Computed values

Ga8BiAs7 (space group No. 216) was studied in r²SCAN, where its G equals 43 GPa and its elastic modulus equals 107 GPa.
Pbcn W2C(101) on Fm-3m ThN(111) was studied in r2SCAN+rVV10, where its work of separation W_sep equals 3.88 J/m², its shortest film–substrate distance equals 2.57 Å and its CPD equals 0.710 eV.
Within r2SCAN+rVV10, the V3B2(110)/Te4O9(0001) interface (remark: this method failed a lab check: work of separation) is found to have a work of separation W_sep of 3.77 J/m².
Within r2SCAN+rVV10, the LaPt2(110)/Ru2Si(001) interface is found to have a work of separation W_sep of 3.48 J/m², a shortest film–substrate distance of 2.41 Å and a CPD of -1.55 eV.
Within r2SCAN+rVV10, the InSb(110)/Si3Ge(112) [diamond structure (110)] interface is found to have a work of separation W_sep of 1.39 J/m², a shortest film–substrate distance of 2.56 Å and an interface dipole of -0.631 eV.
BaSnO3(100) covered by Ca2Si(100) was studied in r2SCAN+rVV10 with HSE06 band edges, where its valence band offset of Ca2Si with respect to BaSnO3 equals 3.57 eV and its conduction band offset of Ca2Si with respect to BaSnO3 equals 1.66 eV.
the CoSi(100)/Ca4Sb2O(001) interface was studied in r2SCAN+rVV10 (remark: this method failed a lab check: work of separation), where its work of separation W_sep equals 1.36 J/m².
Within r2SCAN+rVV10, the Bi(0001)/orthorhombic perovskite-type SrSnO3(001) interface is found to have a vertical distance across the interface of 2.18 Å.
Within r2SCAN+rVV10, the TiN(100)/Ba2PbO4(001) interface is found to have a shortest film–substrate distance of 1.76 Å and an interface dipole of 0.662 eV.
Bi2MgO6(101) covered by Si2N2O(110), coincidence cell 2 was studied in r2SCAN+rVV10 with HSE06 band edges, where its valence band offset of Si2N2O with respect to Bi2MgO6 equals -0.676 eV and its conduction band offset of Si2N2O with respect to Bi2MgO6 equals 4.91 eV.
PdSe2O5 (space group No. 15) was studied in HSE06, where its calculated minimum direct energy gap equals 2.86 eV and its calculated band gap with SOC equals 2.85 eV.
Cc Cu2SnS3(010) on Pnma GdGaO3(100) was studied in r2SCAN+rVV10, where its work of separation W_sep equals 1.24 J/m², its shortest film–substrate distance equals 2.09 Å and its interface dipole equals 1.26 eV.
NdSF(001) covered by La2O2S(01-11) was studied in r2SCAN+rVV10 with HSE06 band edges (remark: 4f levels left out), where its valence band offset of La2O2S with respect to NdSF equals -0.360 eV and its conduction band offset of La2O2S with respect to NdSF equals 1.67 eV.
the Pr(0001)/CaBr2(010) interface was studied in r2SCAN+rVV10, where its shortest film–substrate distance equals 3.08 Å and its interface dipole equals -0.503 eV.
Si(110) covered by B6As(10-11) was studied in r2SCAN+rVV10 with HSE06 band edges, where its valence band offset of B6As with respect to Si equals -1.31 eV and its conduction band offset of B6As with respect to Si equals 0.961 eV.
Pm-3m ScPd3(110) on Pnma Sb2S3(100) was studied in r2SCAN+rVV10 with HSE06 band edges (remark: this method failed a lab check: a barrier's change between two metals on one substrate), where its barrier height Φ_Bn equals 0.639 eV and its barrier height Φ_Bp equals 1.15 eV.